Simulation summary

molybdenum trichloride oxide [P21/c, no. 14], Nb-on-Mo substitution, 1-in-8 replacement by r2SCAN+rVV10 => lattice constant a 5.664 Å, lattice constant b 13.43 Å, lattice constant c 6.022 Å, mean distance from the doped site to its nearest neighbour 1.680 Å, change in volume per atom 0.638 %
HfNbCN [P3m1, no. 156] by r²SCAN => lattice constant a 3.122 Å, lattice constant c 10.85 Å, density 10.79 g/cm³, mean distance to the nearest neighbour 2.234 Å, shortest distance between two atoms 2.216 Å